First-principles data

- Sc3InAlN5 (I4mm), (110) surface, 6.7 Å film: DFT-PBEsol mean distance to the nearest neighbour 2.112 Å, distance between the film's outermost nuclei 4.670 Å, shortest distance between two atoms 1.930 Å
- intermetallic Co2Cu(001) slab (P2/m), d_slab = 12.1 Å: DFT-PBEsol mean distance to the nearest neighbour 2.403 Å, distance between the film's outermost nuclei 10.19 Å, shortest distance between two atoms 2.345 Å
- yttrium oxide Y2O3 (P-42_1c), (001) slab, d_slab = 11.7 Å: DFT-PBEsol mean distance to the nearest neighbour 2.103 Å, distance between the film's outermost nuclei 10.57 Å, shortest distance between two atoms 2.015 Å
- indium gallium aluminum arsenide InGaAlAs3 (Cm), (010) slab, d_slab = 4.2 Å: DFT-PBE mean distance to the nearest neighbour 2.463 Å, distance between the film's outermost nuclei 2.631 Å, shortest distance between two atoms 2.423 Å
- RuSeTe(100) slab (Pmn2_1), d_slab = 5.9 Å: DFT-PBE mean distance to the nearest neighbour 2.462 Å, distance between the film's outermost nuclei 4.109 Å, shortest distance between two atoms 2.353 Å
- tantalum selenide TaSe2 (P6_3/mmc), two-dimensional (2D) nanosheet, 1L: PBE+D3(BJ) mean distance to the nearest neighbour 2.601 Å, height between the outermost atoms 3.365 Å, lattice constant a 3.435 Å
- B2Te5(100) slab (I4/m), d_slab = 11.5 Å: DFT-r2SCAN mean distance to the nearest neighbour 2.359 Å, distance between the film's outermost nuclei 10.15 Å, shortest distance between two atoms 2.247 Å
- intermetallic YGa2, (11-20)-oriented film, approximately 13 Å thick, with Li on the outermost Ga sites: DFT-PBE mean distance to the nearest neighbour 2.697 Å, height between the outermost atoms 11.61 Å, distance from a replaced site to the nearest atom of the rest of the film 2.718 Å
- γ′-TaCo3(111) slab, d_slab = 8.3 Å: DFT-PBEsol mean distance to the nearest neighbour 2.482 Å, distance between the film's outermost nuclei 6.119 Å, shortest distance between two atoms 2.476 Å
- Cs4RbF5 (C2/m), (010) surface, 6.4 Å film: DFT-PBE mean distance to the nearest neighbour 2.876 Å, distance between the film's outermost nuclei 4.155 Å, shortest distance between two atoms 2.804 Å
- In5As3Sb2(100) slab (Imm2), d_slab = 4.5 Å: DFT-PBE mean distance to the nearest neighbour 2.673 Å, distance between the film's outermost nuclei 3.168 Å, shortest distance between two atoms 2.627 Å
- Ti2CN(11-20) slab (R-3m), d_slab = 4.5 Å: DFT-PBE mean distance to the nearest neighbour 2.089 Å, distance between the film's outermost nuclei 3.161 Å, shortest distance between two atoms 2.047 Å
- hafnium zirconium carbide Hf2ZrC3 (P-3m1), (10-10) slab, d_slab = 5.7 Å: DFT-PBE mean distance to the nearest neighbour 2.137 Å, distance between the film's outermost nuclei 4.346 Å, shortest distance between two atoms 2.130 Å
- HfN (P63mc), (11-20) surface, 8.6 Å film: DFT-PBEsol mean distance to the nearest neighbour 2.060 Å, distance between the film's outermost nuclei 7.053 Å, shortest distance between two atoms 2.027 Å
- Na3Bi, (110) film, about 13 Å thick, with Au for the outermost Na: DFT-PBEsol mean distance to the nearest neighbour 3.020 Å, height between the outermost atoms 11.15 Å, distance from a replaced site to the nearest atom of the rest of the film 2.805 Å
- orthorhombic PdS2(010) slab, d_slab = 8.4 Å: DFT-PBEsol mean distance to the nearest neighbour 2.150 Å, distance between the film's outermost nuclei 7.130 Å, shortest distance between two atoms 2.047 Å
- intermetallic MnGa, (110)-oriented film, ~9 Å thick ({100} of the parent cubic lattice), outermost Ga replaced by Pt: DFT (LDA) mean distance to the nearest neighbour 2.548 Å, height between the outermost atoms 7.750 Å, distance from a replaced site to the nearest atom of the rest of the film 2.564 Å
- rock-salt ScS(110) slab, d_slab = 3.6 Å: DFT-r2SCAN mean distance to the nearest neighbour 2.454 Å, distance between the film's outermost nuclei 2.217 Å, shortest distance between two atoms 2.454 Å
- BiSbTeSe2, two-dimensional (2D) nanosheet: DFT-PBE mean distance to the nearest neighbour 2.898 Å, height between the outermost atoms 7.452 Å, lattice constant a 4.208 Å, lattice constant b 7.278 Å, mean distance from Te to its 3 nearest neighbours 3.079 Å, mean distance from Se to its 3 nearest neighbours 2.917 Å
- wurtzite GaP(11-20) slab (P6_3mc), d_slab = 5.7 Å: DFT-PBEsol mean distance to the nearest neighbour 2.327 Å, distance between the film's outermost nuclei 4.215 Å, shortest distance between two atoms 2.300 Å
- Ru, (0001)-oriented film, approximately 8 Å thick, with Ir on the outermost Ru sites: DFT-PBEsol mean distance to the nearest neighbour 2.613 Å, height between the outermost atoms 6.332 Å, distance from a replaced site to the nearest atom of the rest of the film 2.636 Å
- SnMoS4 (Cm), sheet, 1 layer: PBE+D3(BJ) mean distance to the nearest neighbour 2.451 Å, height between the outermost atoms 3.138 Å, lattice constant a 3.300 Å, lattice constant b 6.233 Å
- TaWCO(11-20) slab (P3m1), d_slab = 6.1 Å: DFT-PBE mean distance to the nearest neighbour 2.006 Å, distance between the film's outermost nuclei 4.804 Å, shortest distance between two atoms 1.876 Å
- Si3CGe2(11-20) slab (P3m1), d_slab = 9.1 Å: DFT-PBEsol mean distance to the nearest neighbour 2.145 Å, distance between the film's outermost nuclei 8.655 Å, shortest distance between two atoms 1.818 Å